| Formula | Case | Theory | Remark | Transition level above valence band of 3C-SiC (0/-1) [eV] |
|---|---|---|---|---|
| C_2O≡Si• center near the SiO2/3C-SiC(001) interface | 0.8 Å into the 3C-SiC from interface 2 | r2SCAN | one site in one model; one charge is only metastable; the same calculation in HSE06 failed its lab check | 2.57 |